{"formula": "substrate-free Hf₀.₅Zr₀.₅O₂ film with a thickness of 16 cation layers, cut parallel to the (011) plane of the polar Pca21 crystal", "case": "polarization along the c axis, alternating Hf/Zr layers, bare surfaces", "xc": "one-shot HSE06 on r²SCAN+rVV10 orbitals and geometries", "remark": "not checked against measurements", "energy of the parent bulk crystal relative to the bulk monoclinic (P21/c) phase [meV per cation]": 66.1}
{"formula": "substrate-free HfO₂ film with a thickness of 8 cation layers, cut parallel to the (101) plane of the polar Pca21 crystal", "case": "polar c axis, coverage of 3 HCl per 36 Å² on each face", "xc": "LDA on r²SCAN+rVV10 geometries", "remark": "not checked against measurements", "energy of the parent bulk crystal relative to the bulk monoclinic (P21/c) phase [meV per cation]": 48.6}